Relaxed structures from a DFT study of CH2CH adsorbed on Al-terminated D023-ZrAl3(110)

They can include metastable forms and reference structures, such as a clean host or a free molecule. Learned potentials proposed many of the starting structures, and made any amorphous part.

A slab (Al66C2H3Zr18), relaxed in rev-vdW-DF2 with the first 48 atoms held:
89
Lattice="12.1265 0 0 -0.2084 12.1247 0 0 0 25" pbc="T T F"
Al 6.063 0 6
Al 0.993 1.01 6
Al 8.05 2.021 6
Al 2.979 3.031 6
Al 10.036 4.042 6
Al 4.966 5.052 6
Al -0.104 6.062 6
Al 6.952 7.073 6
Al 1.882 8.083 6
Al 8.938 9.094 6
Al 3.869 10.104 6
Al 10.925 11.114 6
Al 3.529 0.505 7.417
Zr 10.662 1.439 7.417
Zr 5.437 2.602 7.417
Al 0.444 3.537 7.417
Al 7.502 4.546 7.417
Zr 2.508 5.481 7.417
Zr 9.41 6.644 7.417
Al 4.416 7.579 7.417
Al 11.474 8.588 7.417
Zr 6.481 9.523 7.417
Zr 1.256 10.685 7.417
Al 8.389 11.62 7.417
Al 6.063 0 8.834
Al 0.993 1.01 8.834
Al 8.05 2.021 8.834
Al 2.979 3.031 8.834
Al 10.036 4.042 8.834
Al 4.966 5.052 8.834
Al -0.104 6.062 8.834
Al 6.952 7.073 8.834
Al 1.882 8.083 8.834
Al 8.938 9.094 8.834
Al 3.869 10.104 8.834
Al 10.925 11.114 8.834
Zr 3.451 0.581 10.25
Al 10.584 1.516 10.25
Al 5.515 2.525 10.25
Zr 0.522 3.46 10.25
Zr 7.423 4.623 10.25
Al 2.43 5.558 10.25
Al 9.488 6.567 10.25
Zr 4.495 7.502 10.25
Zr 11.396 8.665 10.25
Al 6.403 9.599 10.25
Al 1.334 10.608 10.25
Zr 8.467 11.543 10.25
Al 6.062 0.002 11.63
Al 8.047 2.006 11.582
Al 10.038 4.046 11.592
Al -0.097 6.066 11.584
Al 1.879 8.078 11.585
Al 3.859 10.102 11.586
Al 1.001 1.019 11.716
Al 2.984 3.002 11.73
Al 4.995 5.054 11.718
Al 6.939 7.067 11.722
Al 8.948 9.121 11.719
Al 10.896 11.111 11.72
Zr 9.434 6.668 13.041
Zr 6.461 9.541 13.049
Zr 1.229 10.659 13.034
Zr 10.648 1.466 13.069
Zr 2.534 5.466 13.083
Zr 5.501 2.564 13.151
Al 3.461 0.496 13.271
Al 4.456 7.565 13.333
Al 0.505 3.478 13.404
Al 7.437 4.694 13.393
Al 11.398 8.661 13.434
Al 8.407 11.603 13.386
Al 8.113 2.187 14.246
Al 10.052 4.11 14.249
Al -0.088 6.072 14.241
Al 1.864 8.07 14.243
Al 3.797 10.067 14.25
Al 5.724 11.965 14.354
Al 1.041 1.016 14.525
Al 4.961 5.17 14.526
Al 6.948 7.112 14.543
Al 8.935 9.136 14.545
Al 10.892 11.12 14.549
Al 3.07 2.992 14.557
C 6.306 1.597 15.223
C 5.171 2.515 15.61
H 7.049 1.477 16.049
H 4.386 1.989 16.199
H 5.497 3.375 16.226

A slab (Al66C2H3Zr18), relaxed in rev-vdW-DF2 with the first 48 atoms held:
89
Lattice="12.1265 0 0 -0.2084 12.1247 0 0 0 25" pbc="T T F"
Al 6.063 0 6
Al 0.993 1.01 6
Al 8.05 2.021 6
Al 2.979 3.031 6
Al 10.036 4.042 6
Al 4.966 5.052 6
Al -0.104 6.062 6
Al 6.952 7.073 6
Al 1.882 8.083 6
Al 8.938 9.094 6
Al 3.869 10.104 6
Al 10.925 11.114 6
Al 3.529 0.505 7.417
Zr 10.662 1.439 7.417
Zr 5.437 2.602 7.417
Al 0.444 3.537 7.417
Al 7.502 4.546 7.417
Zr 2.508 5.481 7.417
Zr 9.41 6.644 7.417
Al 4.416 7.579 7.417
Al 11.474 8.588 7.417
Zr 6.481 9.523 7.417
Zr 1.256 10.685 7.417
Al 8.389 11.62 7.417
Al 6.063 0 8.834
Al 0.993 1.01 8.834
Al 8.05 2.021 8.834
Al 2.979 3.031 8.834
Al 10.036 4.042 8.834
Al 4.966 5.052 8.834
Al -0.104 6.062 8.834
Al 6.952 7.073 8.834
Al 1.882 8.083 8.834
Al 8.938 9.094 8.834
Al 3.869 10.104 8.834
Al 10.925 11.114 8.834
Zr 3.451 0.581 10.25
Al 10.584 1.516 10.25
Al 5.515 2.525 10.25
Zr 0.522 3.46 10.25
Zr 7.423 4.623 10.25
Al 2.43 5.558 10.25
Al 9.488 6.567 10.25
Zr 4.495 7.502 10.25
Zr 11.396 8.665 10.25
Al 6.403 9.599 10.25
Al 1.334 10.608 10.25
Zr 8.467 11.543 10.25
Al 8.055 2.015 11.59
Al 10.036 4.041 11.585
Al -0.104 6.065 11.586
Al 1.881 8.087 11.588
Al 3.87 10.106 11.582
Al 5.86 12.123 11.584
Al 1.003 1.021 11.722
Al 2.967 3.019 11.723
Al 4.98 5.065 11.722
Al 6.94 7.06 11.729
Al 8.948 9.107 11.703
Al 10.909 11.094 11.735
Zr 10.66 1.447 13.049
Zr 6.476 9.533 13.049
Zr 1.272 10.682 13.041
Zr 5.454 2.59 13.052
Zr 2.497 5.499 13.054
Zr 9.419 6.638 13.051
Al 11.41 8.663 13.342
Al 8.461 11.559 13.309
Al 3.475 0.566 13.412
Al 0.509 3.481 13.417
Al 7.45 4.597 13.404
Al 4.484 7.515 13.428
Al 8.062 2.017 14.248
Al 10.042 4.041 14.229
Al -0.104 6.07 14.24
Al 1.879 8.097 14.243
Al 3.872 10.104 14.226
Al 5.858 12.123 14.236
Al 1.018 1.029 14.543
Al 2.978 3.027 14.534
Al 4.979 5.055 14.534
Al 6.953 7.036 14.551
Al 8.855 9.045 14.602
Al 10.993 11.169 14.642
C 10.202 10.021 16.097
H 8.258 10.924 16.418
H 10.849 9.224 16.498
C 8.934 10.097 16.655
H 8.611 9.436 17.467

A slab (Al66C2H3Zr18), relaxed in rev-vdW-DF2 with the first 48 atoms held:
89
Lattice="12.1265 0 0 -0.2084 12.1247 0 0 0 25" pbc="T T F"
Al 6.063 0 6
Al 0.993 1.01 6
Al 8.05 2.021 6
Al 2.979 3.031 6
Al 10.036 4.042 6
Al 4.966 5.052 6
Al -0.104 6.062 6
Al 6.952 7.073 6
Al 1.882 8.083 6
Al 8.938 9.094 6
Al 3.869 10.104 6
Al 10.925 11.114 6
Al 3.529 0.505 7.417
Zr 10.662 1.439 7.417
Zr 5.437 2.602 7.417
Al 0.444 3.537 7.417
Al 7.502 4.546 7.417
Zr 2.508 5.481 7.417
Zr 9.41 6.644 7.417
Al 4.416 7.579 7.417
Al 11.474 8.588 7.417
Zr 6.481 9.523 7.417
Zr 1.256 10.685 7.417
Al 8.389 11.62 7.417
Al 6.063 0 8.834
Al 0.993 1.01 8.834
Al 8.05 2.021 8.834
Al 2.979 3.031 8.834
Al 10.036 4.042 8.834
Al 4.966 5.052 8.834
Al -0.104 6.062 8.834
Al 6.952 7.073 8.834
Al 1.882 8.083 8.834
Al 8.938 9.094 8.834
Al 3.869 10.104 8.834
Al 10.925 11.114 8.834
Zr 3.451 0.581 10.25
Al 10.584 1.516 10.25
Al 5.515 2.525 10.25
Zr 0.522 3.46 10.25
Zr 7.423 4.623 10.25
Al 2.43 5.558 10.25
Al 9.488 6.567 10.25
Zr 4.495 7.502 10.25
Zr 11.396 8.665 10.25
Al 6.403 9.599 10.25
Al 1.334 10.608 10.25
Zr 8.467 11.543 10.25
Al 8.056 2.017 11.63
Al 10.014 4.045 11.616
Al -0.099 6.051 11.578
Al 1.879 8.082 11.583
Al 3.867 10.103 11.582
Al 5.859 12.12 11.58
Al 0.992 1.036 11.732
Al 2.965 3.019 11.72
Al 4.991 5.064 11.715
Al 6.945 7.056 11.714
Al 8.955 9.118 11.716
Al 10.908 11.123 11.728
Zr 5.443 2.592 13.045
Zr 2.534 5.5 13.041
Zr 9.43 6.654 13.032
Zr 6.468 9.514 13.038
Zr 1.264 10.687 13.046
Zr 10.623 1.493 13.158
Al 7.483 4.584 13.345
Al 8.417 11.547 13.339
Al 3.465 0.573 13.389
Al 0.543 3.507 13.413
Al 4.504 7.506 13.44
Al 11.418 8.659 13.378
Al -0.024 6.128 14.223
Al 1.909 8.104 14.234
Al 3.864 10.099 14.233
Al 5.809 12.072 14.232
Al 7.883 1.923 14.319
Al 10.166 4.243 14.341
Al 1.038 1.026 14.542
Al 2.993 3.031 14.543
Al 5.019 5.05 14.545
Al 6.973 7.039 14.545
Al 8.955 9.109 14.532
Al 10.923 11.068 14.531
H 10.432 1.646 15.309
C 9.563 2.388 15.263
C 9.752 3.39 16.263
H 8.899 3.918 16.699
H 10.671 3.396 16.863
